Computed values

crystal  space group  system  functional  remark  result
VTiGe  Pmmn  -  optB88-vdW  doubtful: it includes the strain energy of another functional's geometry  E_f -0.5 eV per atom
Sc5GaN6  P2/m  -  DFT-HSE06  -  V/N 11 Å³/atom
CoIrGe2  Pmc21  -  DFT-PBEsol  -  calculated band-gap energy 0.0 eV
Ni2Ca3O5  Immm  -  WC  -  magnetic moment per atom 0.1 μ_B/atom
InBr2I  P63/mmc  -  DFT-r2SCAN  -  E_f -0.5 eV per atom
SrH2PbO2BrCl  Cm  +1% uniaxial strain along [100]  DFT-PBEsol  -  elastic strain energy 0.188 meV/atom; uniaxial stress (tension positive) 0.334 GPa
InNbO2  R-3m  -  MACE-MPA-0 (machine-learned potential)  without LO-TO splitting  highest-frequency Γ mode without LO–TO splitting 453 1/cm
La2PdCu3  Pmm2  -  DFT-HSE06  -  calculated band-gap energy 0.0 eV
Pt2TaSe5Te  Cm  -  r2SCAN+D3(BJ)  -  V/N 23 Å³/atom
AgYNa2IBr5  P1  -  MACE-MPA-0 (machine-learned potential)  -  Debye temperature derived from elastic moduli 112.8 K
Zn2CdMgTe4  Amm2  -  DFT-PBEsol  -  E_f -0.5 eV per atom
Sc3IrGa5  P-62m  -  DFT-PBEsol  without LO-TO splitting  highest-frequency Γ mode without LO–TO splitting 248 1/cm
GeSi7  Amm2  -  PET-OMAD-S (machine-learned potential)  -  orientation-averaged phonon thermal conductivity at 300 K 49.34 W/mK; average lattice thermal conductivity of the isotopically pure crystal at 300 K 53.73 W/mK
Zr2GeC  R-3m  -  DFT-r2SCAN  -  electronic density of states near the Fermi level (within about 0.2 eV) 0.419 states/eV per atom; mean magnitude of the group velocity on the Fermi surface 5.381 10⁵ m/s; unscreened plasma energy averaged over polarisation directions 4.789 eV; free-carrier plasma energy in the ab plane 5.181 eV; intraband plasma frequency ωp (E ∥ c) 3.887 eV; (ρλ)_avg over directions 14.25 10⁻¹⁶ Ω m²
ordered In0.25Al0.75As  Pmm2  -  DFT-PBEsol  without LO-TO splitting  highest-frequency Γ mode without LO–TO splitting 369 1/cm
Pb6S5  C2/m  -  DFT-PBEsol  -  V/N 27 Å³/atom